{"compound": "amorphous In-Ga-Zn oxide (In:Ga:Zn = 1:3:6)", "system": "O atom (of a hydroxyl; neighbours Zn at 2.02 Å (which has 4 O), In at 2.20 Å (6 O), In at 2.26 Å (6 O); H at 1.002 Å; 1.0 Å from the defect) at interstitial H (charge -1; as a hydroxyl; nearest metals Zn at 2.4 Å, Zn at 2.7 Å, In at 2.7 Å, In at 2.7 Å and In at 2.8 Å)", "method": "LAK ΔSCF on r2SCAN geometries", "remark": "a learned potential made the glass; metals trap two of the electrons, and in HSE06 such forms are almost never as stable as charge +1; includes a lasting rearrangement of the glass; without the cell's charged background, about 0.2 eV higher per unit of positive charge", "O 1s BE shift vs. mean O BE of the defect-free film [eV]": 0.73}